Formula, Symmetry, Theory, Remark, ΔHf [eV atom⁻¹], measured
Sn3Se2S4, P-1, r²SCAN+D3(BJ), -, -0.53, -
Hg2Zn2S3Te, P3m1, r²SCAN+D4, doubtful: it includes the strain energy of another functional's geometry, -0.49, -
Pd2Au7, P-31m, LDA, doubtful: it includes the strain energy of another functional's geometry, -0.02, -
β-quartz germanium(IV) oxide, -, LDA, -, -1.80, "GeO2 (amorphous): formation enthalpy = -540 kJ/mol, or -1.87 eV/atom"
Ag3PSe4, Pmn21, PBEsol, -, -0.07, -
NiGe2 (nickel digermanide), Fm-3m, PBEsol, -, -0.24, -
Ti2NbTaCo4Si4, Pmm2, PET-OMat-S (machine-learned potential), -, -0.43, -
YAu2Al2, I4/mmm, r²SCAN, -, -0.79, -
TiCu2Ge, P4/mmm, PBEsol, -, -0.29, -
Sr3Au2Sn4, C2/m, HSE06, -, -0.65, -
Nb6Mo5Mn, Immm, SevenNet-l3i5 (machine-learned potential), -, -0.09, -
Sc8AsPBi6, Immm, PET-MAD-S 1.6 (machine-learned potential), -, -1.03, -